Simulation summary

compound; space group; case; functional; result; experiment
CaAg₂Ga₄; I4/mmm, #139; -; DFT (LDA); density of states within about 0.2 eV of the Fermi level 0.432 states/eV per atom; -
Ba₆ZrSe₅S₃; Fmm2, #42; -; DFT (r2SCAN); "lattice constant a 12.81 Å; lattice constant b 12.95 Å; lattice constant c 12.90 Å; density 4.366 g/cm³; mean distance to the nearest neighbour 2.970 Å"; -
Pd₂CuSn₄; R3̄m, #166; -1.6% biaxial strain parallel to (101̄0); DFT (PBEsol); volume 20 Å³/atom; -
pyrochlore Lu₂V₂O₇; Fd3̄m, #227; pressure: 3 GPa; r²SCAN-L; magnetic moment 0.2 μB/atom; Lu2V2O7 (pyrochlore, Fd-3m) at ambient pressure: saturation moment per atom = 0.169 μB (4.2 K)